Computed values

Within GFN1-xTB (tight binding), ordered Sn0.5Ge0.5 (space group P6_3mc, No. 186) is found to have a lowest Γ-point phonon frequency excluding acoustic modes (imaginary reported as negative) of 27.42 cm-1.
Within LDA, GaInAg2Te4 (space group Fmm2, No. 42) is found to have a lowest Γ-point phonon frequency excluding acoustic modes (imaginary reported as negative) of 34.01 cm-1.
A sheet of GeSe was studied in optB88-vdW, where its lowest Γ-point phonon frequency excluding acoustic modes (imaginary reported as negative) equals 174.4 cm-1.
Within PET-OMat-S (machine-learned potential), Al4Ba (space group I4/mmm, No. 139) (at 4 GPa) is found to have a lowest Γ-point phonon frequency excluding acoustic modes (imaginary reported as negative) of 86.84 cm-1.
Within MACE-MPA-0 (machine-learned potential), GaTiLa2O6 (space group P4/mmm, No. 123) is found to have a lowest Γ-point phonon frequency excluding acoustic modes (imaginary reported as negative) of 38.56 cm-1.
MoTa (space group Pm-3m, No. 221) (applied [001]–[110] shear of +3.6%) was studied in GGA-PBEsol, where its lowest Γ-point phonon frequency excluding acoustic modes (imaginary reported as negative) equals 225.3 cm-1.
Within MACE-MPA-0 (machine-learned potential), a two-dimensional crystal of NbSSe (in the MoSSe lattice) is found to have a lowest Γ-point phonon frequency excluding acoustic modes (imaginary reported as negative) of 157.3 cm-1.
Within GGA-PBE, ordered NiAs0.5Sb0.5 (space group P-6m2, No. 187) (at 2 GPa) is found to have a lowest Γ-point phonon frequency excluding acoustic modes (imaginary reported as negative) of 119.1 cm-1.
PtTaSi2 (space group P4/mmm, No. 123) was studied in PET-OMAD-S (machine-learned potential), where its lowest Γ-point phonon frequency excluding acoustic modes (imaginary reported as negative) equals 45.42 cm-1.
Ti2SnO6 (space group C222, No. 21) was studied in SevenNet-0 (machine-learned potential), where its lowest Γ-point phonon frequency excluding acoustic modes (imaginary reported as negative) equals -47.01 cm-1.
Within PET-OMat-S (machine-learned potential), Al5TaC4Si2 (space group P-3m1, No. 164) is found to have a lowest Γ-point phonon frequency excluding acoustic modes (imaginary reported as negative) of 34.81 cm-1.
Within GGA-PBEsol, AlNb (space group P-6m2, No. 187) is found to have a lowest Γ-point phonon frequency excluding acoustic modes (imaginary reported as negative) of 177.1 cm-1.
PtMg2Li (space group Fm-3m, No. 225) (biaxial ε∥ = -1%, (001) plane) was studied in GGA-PBEsol, where its lowest Γ-point phonon frequency excluding acoustic modes (imaginary reported as negative) equals 165.3 cm-1.
Within PET-OMat-S (machine-learned potential), Fe3PdPt3 (space group R3, No. 146) is found to have a lowest Γ-point phonon frequency excluding acoustic modes (imaginary reported as negative) of 86.22 cm-1.
Within PET-OMAD-S (machine-learned potential), ordered Ta0.4Nb0.6C (space group Amm2, No. 38) is found to have a lowest Γ-point phonon frequency excluding acoustic modes (imaginary reported as negative) of 83.65 cm-1.
NaO (space group P-62m, No. 189) (biaxial ε∥ = -1.6%, (11-20) plane) was studied in GGA-PBE, where its lowest Γ-point phonon frequency excluding acoustic modes (imaginary reported as negative) equals 147.2 cm-1, its one-third of the trace of the high-frequency dielectric tensor equals 2.477 and its directionally averaged long-wavelength refractive index equals 1.574.